DFT results

monoclinic VHgAgO4 (space group C2/c) | r2SCAN meta-GGA | D_calc: 6.77 g/cm3 | E_hull (compound itself excluded from the hull): 7 meV atom⁻¹ | atomization energy per atom: 4.20 eV/atom
orthorhombic Bi2O3 (space group Pnma) | r2SCAN+rVV10 | D_calc: 8.90 g/cm3 | E_hull (compound itself excluded from the hull): 45 meV atom⁻¹ | atomization energy per atom: 4.03 eV/atom; vs measured: Bi2O3 (P21/c): cohesive energy 1735.6 kJ/mol (298 K, standard enthalpy of atomisation); Bi2O3 (α (bismite), P21/c): density 9.371 g/cm³ (298 K, X-ray density)